low quartz (silica), Cuᵢ defect, spin magnetic moments of 1 and 0 μB in charge states +2 and +1, respectively, metastable in charge state +1 by r2SCAN (remark: such energies were too low in their lab check) → vertical emission energy if radiative (electron capture at charge +2) 4.80 eV, vertical photoionization energy (hole release from charge +2) 1.80 eV
gas-phase reaction Ru(Me-amd)2(CO)2 → Ru(Me-amd)(CO)2 + Me-amd, Me-amd: N,N'-dimethylacetamidinato by PBE0-D3(BJ) (remark: not checked against measurements) → bond dissociation enthalpy at 298 K 287.0 kJ/mol, reaction entropy at 298 K and 1 bar 222 J/(mol K)
amorphous In-Ga-Zn-O (In:Ga:Zn = 1:2:1), Ga atom (with a share of the trapped electrons; neighbours O at 1.84, 1.92 and 1.94 Å; nearest metal Ga at 2.47 Å; 1.61 Å from the defect) at an O vacancy (charge 0; the missing O was bonded to 3 Ga; nearest metals Ga at 1.6 Å, Ga at 1.6 Å, Ga at 2.4 Å, Ga at 3.2 Å and Zn at 3.4 Å) by LAK ΔSCF on r2SCAN geometries (remark: not checked against measurements; a learned potential made the glass) → core-level Ga 2p binding-energy shift (relative to its element's mean in the defect-free film) -0.37 eV
HCOO overlayer on Mo(111), periodic surface cell of 1.2 square nanometres by RPBE//rev-vdW-DF2 (remark: the surface itself rearranges) → mean formation energy per adsorbate (11.6 per nm², against H2O(g), CH4(g) and H2(g)) 2.21 eV
amorphous HfO₂ surface with an F coverage of 6.7 nm⁻², reaction Hf* + F* + H2(g) → HfH* + HF(g) at a top Hf atom (originally bonded to 5 F and 1 O), in-plane supercell area: 1.19 nm2 by r2SCAN+rVV10 (remark: not checked against measurements; one patch of a glass that a learned potential made; the surface is metastable, as it has a lower form) → reaction energy of the ligand's uptake 2.15 eV
aqueous [In(C6H4O2)(OH)(H2O)3], octahedral, singlet, ligand bound by 2 phenolic O; ligand, in any protonation state: catecholate by B3LYP-D4/C-PCM with no outer waters → shortest bond length from In to the ligand's phenolic O 2.121 Å, longest bond length from In to the ligand's phenolic O 2.137 Å, bond length from In to hydroxide 2.060 Å, shortest bond length from In to water 2.310 Å, longest bond length from In to water 2.340 Å
the gas-phase protolysis MoH2Cp2 + N2H4 → MoH(NH2NH)Cp2 + H2 by transition-state theory with Eckart tunneling on PBE0-D3(BJ)//ωB97X-D3(BJ) (remark: the same calculation in ωB97M-V missed its lab check on rates; one step's saddle wasn't found in DFT) → log10 of the rate constant in cm³ molecule⁻¹ s⁻¹ (100 °C, high-pressure limit) -50.4, log10 of the rate constant in cm³ molecule⁻¹ s⁻¹ (200 °C, high-pressure limit) -42.8, log10 of the rate constant in cm³ molecule⁻¹ s⁻¹ (300 °C, high-pressure limit) -37.8, log10 of the rate constant in cm³ molecule⁻¹ s⁻¹ (400 °C, high-pressure limit) -34.3
gaseous Ga2(NiPr2)2H4 in the saturated vapor over solid Ga2(NiPr2)2H4, C2/c molecular solid, 2 f.u. in each primitive cell, hypothetical packing borrowed from the analogous aluminum compound by r2SCAN+rVV10//rev-vdW-DF2 (remark: the same calculation in rev-vdW-DF2 missed its lab check on differences between like compounds; melting and decomposition are ignored; a very soft mode may overstate the entropy and pressure) → mole fraction (at the temperature where the vapor pressure is 1 Torr) 0.97
reaction SiH3N(CH3)2* → N(CH3)2* + SiH3* on tetragonal MoSi2(112) by non-spin-polarized r2SCAN+rVV10//rev-vdW-DF2 in VASP (remark: the same calculation in rev-vdW-DF2 missed its lab check; these minima needn't be the lowest) → forward barrier from the local minimum just before the transition state 0.511 eV, reverse barrier from the local minimum just after the transition state 1.037 eV
HF₂⁻ attack on a SiH(OH)₂-GeH₃ cluster representing SiGe with Si–Ge bond rupture in aqueous medium, 3 additional explicit water molecules, 1 M etchant, associative mechanism by ωB97M-V/C-PCM//B3LYP-D4 (remark: this method missed its lab check; ωB97M-V's barriers for Ge and SiGe are far above those from measured etch rates) → Gibbs energy barrier at 25 °C (largest rise from the reactants or any minimum reached first) 52.2 kJ/mol, log10 of the Eyring rate per bond in s⁻¹ (25 °C, 1 mol/L of etchant) 3.6
amorphous Al₂O₃ surface with OH at an areal density of 7.2 nm⁻², surface O atom (bonded to H and Al, and to In of the adsorbate; 0.1 Å below the adsorbate-free surface's top heavy atom) beside reacted InMe3 (split into C2H6In (on O) and CH3 (on Al)), surface coverage 0.90 nm⁻² by PBEsol ΔSCF on r2SCAN+rVV10 geometries (remark: its lab check passed, but had no case like this; one small patch, and a learned potential made the glass; the surface is metastable, as it has a lower form; other products may be lower) → core-level O 1s binding energy (from the vacuum level of the adsorbate-free surface, calibrated to one measured line) 537.38 eV, core-level O 1s binding-energy shift (relative to the substrate's own line) 1.34 eV
reduced-density amorphous InGaZnO₄ (ρ = 5.24 g cm⁻³), 96 O atoms, defect-free quenched configuration #3 by LAK on r2SCAN geometries (remark: such values missed their lab check; a learned potential made the glass) → mean size of the quadrupole coupling C_Q of ¹⁷O (over all) 3.72 MHz, mean size of the quadrupole coupling C_Q of ¹⁷O (over the 63 bonded to 3 metals) 4.33 MHz, mean size of the quadrupole coupling C_Q of ¹⁷O (over the 32 bonded to 4 metals) 2.47 MHz
NiAl (Pm-3m), free-standing 0.61 nm thick (110) film, 3 atomic layers, with 8.6 O atoms/nm² adsorbed in an ordered layer on the top face by r2SCAN (remark: this method missed its lab check on elements' work functions) → work function (mean of the top and bottom faces) 5.28 eV
c-indium(III) oxide, As_O defect, at the chemical-potential limit giving the lowest formation energy, Δμ(As) = 0 eV, Δμ(O) = -2.57 eV (elemental references) by r2SCAN with HSE06 band edges (remark: an unsure finite-size correction; not checked against measurements) → formation energy with Fermi level at valence band top (charge +5) -5.93 eV, formation energy with Fermi level at valence band top (charge +4) -4.52 eV, formation energy with Fermi level at valence band top (charge +3) -3.01 eV
SiF(CH₃)₃ adsorbate on Pt(111) by detailed balance with unit sticking on rev-vdW-DF2 (remark: this method missed its lab check on binding energies) → log10 of the desorption rate constant in s⁻¹ (200 °C) 10.6, log10 of the desorption rate constant in s⁻¹ (300 °C) 11.3, log10 of the desorption rate constant in s⁻¹ (400 °C) 11.9
amorphous indium gallium oxide with an atomic In:Ga ratio of 1:1, In atom (neighbours O at 2.02, 2.15, 2.18, 2.18, 2.24 and 2.25 Å; nearest metal In at 3.13 Å; 5.2 Å from the defect) at an O vacancy holding one H (charge 0; as H on metal; the missing O was bonded to 3 Ga; nearest metals Ga at 1.8 Å, In at 2.0 Å, Ga at 2.7 Å, Ga at 3.3 Å and Ga at 3.4 Å) by HSE06 on r2SCAN geometries (remark: not checked against measurements; a learned potential made the glass; this method's Ga and In couplings were 30 to 70% too small in two measured radicals; the isotropic part lacks core polarization; this form is never the stable one in HSE06) → isotropic ¹¹⁵In hyperfine coupling 53.2 MHz, principal ¹¹⁵In hyperfine value (smallest in size) 50.8 MHz, principal ¹¹⁵In hyperfine value (middle in size) 50.9 MHz, principal ¹¹⁵In hyperfine value (largest in size) 57.8 MHz
single gas-phase pair of neutral Cl and Mo atoms, unrestricted formalism, lowest electronic state obtained by scalar-relativistic r2SCAN → net number of unpaired spins (0.25 Å apart) 3, net number of unpaired spins (0.3 Å apart) 3, net number of unpaired spins (0.35 Å apart) 3, net number of unpaired spins (0.4 Å apart) 3, net number of unpaired spins (0.45 Å apart) 3, net number of unpaired spins (0.5 Å apart) 3
β-Si₃N₄(0001) with 6.0 × 10¹⁴ cm⁻² OH and 6.0 × 10¹⁴ cm⁻² NH, (cyclopentadienyl)tris(dimethylamido)hafnium adsorbed, 10 Pa gas pressure, 1.50 nm² cell by transition-state theory on r2SCAN+rVV10 (remark: not checked against measurements; the slab has a lower form) → log10 of the equilibrium fractional coverage by the intact molecule, ignoring reactions (250 °C) -8.8
HfSiO₄ (hafnium silicate) (I4₁/amd), nearest-neighbor V_O–V_Si pair, minimum-energy configuration at every charge state by HSE06 (remark: the supercell may bias an open shell's anisotropy; not checked against measurements) → slope of the formation energy with tensile biaxial strain in the (001) plane (charge -3, Fermi level at the valence band top) -93 meV/%, slope of the formation energy with tensile strain under uniaxial stress along [100] (charge -3, Fermi level at the valence band top, minimum over orientations) -45 meV/%, slope of the formation energy with tensile strain under uniaxial stress along [100] (charge -3, Fermi level at the valence band top, maximum over orientations) -43 meV/%
otherwise H-terminated Si(001)-(2×1), reaction AlCl3(g) → AlCl2* + Cl* (dissociative adsorption) at the two atoms of one dimer (bare Si and bare Si), computational cell spanning 2.36 nm^2 by r2SCAN+rVV10 (remark: this method missed its lab check on barriers; the saddle may be that of another motion) → activation barrier (from the adsorbed state) 0.19 eV, transition-state energy (relative to the separated reactants) -2.12 eV, reverse barrier 0.01 eV
amorphous indium zinc oxide with an atomic In:Zn ratio of 5:1, O atom (bonded to 2 In and 2 Zn; 3.30 Å from the defect) at an O vacancy holding one H (charge +1; as H on metal; the missing O was bonded to 4 In and 1 Zn; nearest metals Zn at 1.9 Å, In at 2.4 Å, In at 2.6 Å, In at 2.8 Å and In at 2.8 Å) by r2SCAN (remark: not checked against measurements; a learned potential made the glass; without the cell's charged background, about 0.2 eV higher per unit of positive charge; with the core hole its sign may differ) → initial-state O 1s binding-energy shift (relative to its element's mean in the defect-free film) -0.07 eV, initial-state O 1s binding-energy shift (relative to the same atom without the defect) 0.00 eV
PO adsorbed on Si-terminated MnP-type RhSi(011) (axes b < a < c) by rev-vdW-DF2 (remark: this method missed its lab check) → formation energy (against H2O(g), PH3(g) and H2(g)) -1.52 eV
LaCoSi3 (I4mm), r2SCAN structure by HSE06 → ballistic conductance per area (across the (001) plane) 0.362 ×10¹⁵ S/m², ballistic conductance per area (across the (100) plane) 0.434 ×10¹⁵ S/m², ballistic conductance per area (across the (110) plane) 0.447 ×10¹⁵ S/m², ballistic conductance per area (across the (101) plane) 0.434 ×10¹⁵ S/m², ballistic conductance per area (across the (111) plane) 0.443 ×10¹⁵ S/m²
Rh(CH₂CHCH₂)₃(g) + 29/3 O₂(g) → Rh(s) + 9 CO₂(g) + 37/6 H₂(g) + 4/3 H₂O(g) by RPBE//rev-vdW-DF2 (remark: this method missed its lab check, putting depositions too far uphill) → electronic reaction energy -38.97 eV, reaction free energy with each gas at 1 bar (200 °C) -42.87 eV, reaction free energy with each gas at 1 bar (300 °C) -43.51 eV, reaction free energy with each gas at 1 bar (400 °C) -44.17 eV